Computed values

SiCl4/(2×2)-O/Ru(0001) with a quarter monolayer of hcp-site O, non-dissociative adsorption, θ = 0.99 nm⁻² | r2SCAN+rVV10 (remark: not checked against measurements; at best metastable, as a reacted form is lower in r2SCAN+rVV10) | adsorption energy (negative if bound): -0.79 eV